Computed values

TM run on ordered MgHf₀.₅Zr₁.₅In₃ (space group #107), at p = 3 GPa finished: density of states N(E) averaged over approximately EF ± 0.4 eV = 0.535 states/eV per atom
HSE12 run on Hf₃ScN (space group #63) finished: density of states N(E) averaged over approximately EF ± 0.4 eV = 0.458 states/eV per atom